SevenNet-l3i5 (machine-learned potential) gives LaScAl2O6 (R32, rhombohedral) (remark: without LO-TO splitting) a top zone-centre optical mode of 729 cm-1.
DFT-HSE06 gives Ba2H6CoO6 (P21/c) (+3.6% biaxial strain in the (010) plane) a maximum local spin moment of 2.608 μB.